DFT-r2SCAN gives a He$_\text{i}^{0}$ center in potassium palladium selenide (K$_2$Pd$_3$Se$_4$) (Fddd, orthorhombic) (36-atom cell, from the pure elements) an energy of formation of 0.43 eV.

BLYP gives the (100) surface of Y2Zn2Al (P4/mbm) (13.8 Å film) a work function Φ of 2.69 eV.

LAK predicts that the (11$\bar{2}$0) facet of ZnAlSbTe (R3m, rhombohedral) (6.5 Å film) has a valence band maximum below the vacuum level of 5.25 eV.

DFT (LDA) gives the (001) facet of Zr$_2$NiCu intermetallic (P2$_1$/m, monoclinic) (17.8 Å film) a density of electronic states g(E) within roughly 0.2 eV on either side of the Fermi level of 0.977 states/eV per atom.

SevenNet-0 (machine-learned potential) gives Pd7Cu4In (P-1) a Voigt–Reuss–Hill shear modulus of 28.17 GPa, an E$_{Hill}$ of 79.50 GPa, a polycrystalline Poisson's ratio ν (Hill average) of 0.411, an aggregate compressional wave velocity V$_P$ of 4.233 km s⁻¹, an aggregate shear-wave velocity V$_S$ of 1.645 km s⁻¹ and a Debye temperature Θ$_D$ from the average sound velocity of 226.1 K.

DFT-PBEsol predicts that the (100) surface of stannite Cu2CdGeSe4 (I-42m) (14.3 Å film) has a conduction band minimum below the vacuum level of 4.97 eV.

DFT-HSE06 gives the (110) facet of LaInPo$_2$ (Amm2, orthorhombic) (9.7 Å film) a calculated smallest direct gap of 0.838 eV.

DFT-r2SCAN predicts that magnesium nickel silicide (Mg$_2$NiSi) (P6$_3$/mmc, hexagonal) has a ΔH$_f$ of -0.28 eV per atom.

vdW-DF3-opt2 gives Hf$_3$S$_4$Se$_2$ (P31m, trigonal) a calculated energy band gap of 0.86 eV.

DFT-HSE06 predicts that a Vac$_\text{Te}^{0}$ center in W$_3$MoS$_6$Te$_2$ (P$\bar{6}$m2, hexagonal) (36-atom cell) (remark: doubtful) has a calculated gap between the highest occupied and lowest unoccupied levels of 0.154 eV.

DFT-PBEsol gives a (11$\bar{2}$0)-oriented film of lanthanum zinc nitride (La$_3$ZnN) (about 11 Å thick (on the ordered crystal's own axes), with Nd for the outermost La) a work function Φ of 2.34 eV.

DFT-PBEsol gives an Al$_\text{Ni}^{0}$ center in Zr$_2$NiAu$_3$Al$_2$ intermetallic (P3m1, trigonal) (32-atom cell, from the pure elements) an energy of formation of 0.88 eV.

DFT-PBEsol gives the (110) surface of NpO2 (Fm-3m) (5.6 Å film) a surface formation energy of 1.40 J m-2.

PET-OMat-S (machine-learned potential) predicts that the (11$\bar{2}$0) facet of manganese zinc carbide (Mn$_2$ZnC) (R$\bar{3}$m, rhombohedral) (5.6 Å film) has a surface formation energy of 2.01 J m-2.

DFT-HSE06 gives the (001) surface of Mn2Pd6Ag (C2/m) (7.8 Å film) (remark: not the ground state) a work function Φ of 4.71 eV.

DFT-r2SCAN gives barium copper silver oxide (BaCuAgO$_2$) (C2/c, monoclinic) a ΔH$_f$ of -1.43 eV per atom.